Calculated properties

With DFT (PBEsol), we obtain for InGaAlN3 (P3m1) an electron effective mass of 0.13 m_e.

With LMBJ, we obtain for Y₂B₂O₄SeS (Cm, #8) an electron effective mass of 2.36 m_e.

With LMBJ, we obtain for InGa₃As₂Sb₂ (Pm, #6) an electron effective mass of 0.06 m_e.

With rev-vdW-DF2, we obtain for Lu₃ScS₈ (P1, #1) an electron effective mass of 0.44 m_e.

With DFT (LDA), we obtain for Sr₃Sc₄O₉ (R3̄m, #166) an electron effective mass of 0.59 m_e.

With DFT (PBEsol), we obtain for MgCu₂SiSSe₃ (Cm, #8) an electron effective mass of 0.14 m_e.

With WC, we obtain for MgHfIrAl (F4̄3m, #216) an electron effective mass of 1.21 m_e.

Calculations on Ge2Bi2S2Te3 (R3m) with rVV10 yield an electron effective mass of 0.22 m_e.

With r2SCAN+D3(BJ), we obtain for MgAl₂Se₄ (P4̄2m, #111) an electron effective mass of 0.25 m_e.

Calculations on Li₂ZnSiTe₄ (I4̄2m, #121) with hybrid DFT (HSE06) yield an electron effective mass of 0.25 m_e.

Calculations on Sn₃SiO₈ (R3̄, #148) with AM05 yield an electron effective mass of 0.17 m_e.

With TASK, we obtain for Al₂CO (R3̄m, #166) an electron effective mass of 0.34 m_e.